DFT results

rev-vdW-DF2//r²SCAN+rVV10 gives the reaction O-H* + HfCp(NMe2)3 → O-Hf(C5H5)(NMe2)2* + HNMe2 (HfCp(NMe2)3 = (cyclopentadienyl)tris(dimethylamido)hafnium) at a full inhibitor layer of butylamine (bound by BuNH2 + OH* → C4H10N* + H2O; 4.2 per nm²) on amorphous HfO2 with 6.7×10¹⁴ OH/cm² (in-plane cell area 1.19 nm²) (remark: not checked against measurements; a higher saddle may lie on the way; from a constrained structure, not a true saddle; one patch of a glass that a learned potential made; the true top may be higher) a ΔE‡ relative to the separated reactants of 2.49 eV, a surface reaction barrier starting from the adsorbed state of 3.25 eV and a change in transition-state energy on inhibition, inhibited minus uninhibited, most favourable site on each surface of 3.90 eV. r²SCAN+rVV10 predicts that the reaction O-H* + AlEt3 → O-AlEt2* + C2H6 (AlEt3 = triethylaluminium) at a full inhibitor layer of (dimethylamino)trimethylsilane (bound by SiMe3(NMe2) + H* → SiC3H9* + C2H7N; 2.8 per nm²), less one molecule per cell, on amorphous SiO2 with 4.1×10¹⁴ OH/cm² (in-plane cell area 1.45 nm²) (remark: not checked against measurements; one patch of a glass that a learned potential made; the slab has a lower form) has a ΔE‡ relative to the separated reactants of -0.43 eV, a surface reaction barrier starting from the adsorbed state of 0.65 eV, a change in transition-state energy on inhibition, inhibited minus uninhibited, most favourable site on each surface of 0.59 eV, a final-state energy with products adsorbed, relative to reactants at infinite separation of -2.89 eV and a ΔEr for non-interacting reactants going to non-interacting products of -2.59 eV. r²SCAN+rVV10 gives the reaction Hf(OtBu)4 → C16H35HfO4* + H* (by C-H scission; Hf(OtBu)4 = tetrakis(tert-butoxo)hafnium) at a full inhibitor layer of (dimethylamino)trimethylsilane (bound by SiMe3(NMe2) → SiC5H14N* + ½ H2; 1.9 per nm²) on Ru (0001), bare (in-plane cell area 1.57 nm²) (remark: not checked against measurements; an unconfirmed saddle; the inhibitors move aside, over an unknown barrier) a ΔE‡ relative to the separated reactants of 0.52 eV, a surface reaction barrier starting from the adsorbed state of 0.98 eV and a change in transition-state energy on inhibition, inhibited minus uninhibited, most favourable site on each surface of 2.83 eV. rev-vdW-DF2//r²SCAN+rVV10 predicts that the reaction O-H* + MoCl5 → O-MoCl4* + HCl on β-Si3N4(0001) surface with OH and NH densities of 6.0 and 6.0 nm⁻², respectively (in-plane cell area 1.50 nm²) (remark: r2SCAN+rVV10 missed its lab check on barriers; a higher saddle may lie on the way; the slab has a lower form) has a ΔE‡ relative to the separated reactants of 0.22 eV.